Simulation summary

Formula	System	Theory	Remark	top of the proposed energy profile, referenced to the adsorbed reactant [eV]
metal–ligand bond cleavage on Ru(10$\bar{1}$5) (Ru(cyclo[C(CH$_{2}$CH$_{2}$)CHCHCHCHCH])(chd)* → Ru(chd)* + cyclo[C(CH$_{2}$CH$_{2}$)CHCHCHCHCH]*)	chd: 1,3-cyclohexadiene	rev-vdW-DF2	this method missed its lab check; a bond is so stretched that an adsorbate may be little more than its pieces; no saddle, and the path may rise further	0.00